First-principles data

DFT (LDA) gives YScAl4 [F-43m] (remark: without LO-TO splitting) a highest optical phonon frequency at Γ of 437 1/cm.